At the PBEsol level, Mo2P3 [P-6m2] shows an ab-plane electron-phonon resistivity at 300 K of 19.83 μΩ cm, a ρph(300 K) along c of 82.03 μΩ cm, an electron-phonon coupling parameter of 0.208 and an electronic mean free path ℓ at 300 K of 10.25 nm.